Computed values

Within GAM, the (110) surface plane of cubic Fr2NaAsBr6 (Fm-3m, no. 225) (d_slab = 15.6 Å) is found to have a VBM depth below vacuum of 5.93 eV.
trigonal CdSb2 (P-3m1, no. 164) was studied in r2SCAN+D4 (remark: doubtful), where its Fermi-surface average of vF equals 8.133 10⁵ m/s.